First-principles data

With r2SCAN+rVV10//rev-vdW-DF2, we obtain for Ru(10-15): O2* → 2 O* (remark: the same calculation in rev-vdW-DF2 missed its lab check; it probably has a faster way to split) an activation barrier from the adsorbed reactant of 0.02 eV and an energy of the transition state relative to the gas-phase reactant of -2.77 eV.
Calculations on the reaction MoH2(EtCp)2* → MoH2(cyclo[C(CHCH3)CHCHCHCH])(EtCp)* + H* on Mo(110) with rev-vdW-DF2 (remark: this method missed its lab check; it probably has a faster way to split) yield an activation barrier from the adsorbed reactant of 0.30 eV and an energy of the transition state relative to the gas-phase reactant of -4.47 eV.
Calculations on the reaction OH* → H* + O* on Rh(211) with optB88-vdW//rev-vdW-DF2 (remark: the same calculation in rev-vdW-DF2 missed its lab check) yield an activation barrier from the adsorbed reactant of 1.01 eV.